Computed values

CsLaZnF₆ (space group P312)
functional: GGA-PBEsol
remark: without LO-TO splitting
highest zone-center phonon frequency: 431 cm-1

SnTiBr₆ (space group Fm3̄m)
functional: SevenNet-0 (machine-learned potential)
remark: without LO-TO splitting
highest zone-center phonon frequency: 197 cm-1

Cd₂TaN₃ (space group C2/m)
functional: SevenNet-0 (machine-learned potential)
remark: without LO-TO splitting
highest zone-center phonon frequency: 574 cm-1

SrCa₄Mg (space group P4/mmm)
functional: WC
remark: without LO-TO splitting
highest zone-center phonon frequency: 205 cm-1

Ti₂Nb₂Si₃ (space group R3̄m)
functional: MACE-MPA-0 (machine-learned potential)
remark: without LO-TO splitting
highest zone-center phonon frequency: 353 cm-1

CaAuZn₃ (space group I4mm)
functional: PET-OMat-S (machine-learned potential)
remark: without LO-TO splitting
highest zone-center phonon frequency: 191 cm-1

TiNi6P (space group P4/mmm)
functional: MACE-MPA-0 (machine-learned potential)
remark: without LO-TO splitting
highest zone-center phonon frequency: 283 cm-1

Ba₂SeH₂ (space group I4/mmm)
functional: PET-MAD-S 1.6 (machine-learned potential)
remark: without LO-TO splitting
highest zone-center phonon frequency: 858 cm-1

Ga₇N₆Sb (space group R3m)
functional: SevenNet-0 (machine-learned potential)
remark: without LO-TO splitting
highest zone-center phonon frequency: 626 cm-1

LaCoGaSi (space group Cmcm)
functional: MACE-MPA-0 (machine-learned potential)
remark: without LO-TO splitting
highest zone-center phonon frequency: 286 cm-1

C₅H₈N₄O₄ (space group Cc), at 2 GPa
functional: rVV10
remark: without LO-TO splitting
highest zone-center phonon frequency: 3451 cm-1

USeAs (space group P4/nmm)
functional: r²SCAN
remark: doubtful; without LO-TO splitting
highest zone-center phonon frequency: 186 cm-1

La3Ni2S6 (space group I4/mmm)
functional: PET-MAD-S 1.6 (machine-learned potential)
remark: without LO-TO splitting
highest zone-center phonon frequency: 298 cm-1

CdSb₂ (space group P3̄m1)
functional: PET-MAD-S 1.6 (machine-learned potential)
remark: without LO-TO splitting
highest zone-center phonon frequency: 144 cm-1

AgZrP₂ (space group P4/nmm)
functional: MACE-MPA-0 (machine-learned potential)
remark: without LO-TO splitting
highest zone-center phonon frequency: 278 cm-1

TaNbN2 (space group Imm2)
functional: PET-MAD-S 1.6 (machine-learned potential)
remark: without LO-TO splitting
highest zone-center phonon frequency: 571 cm-1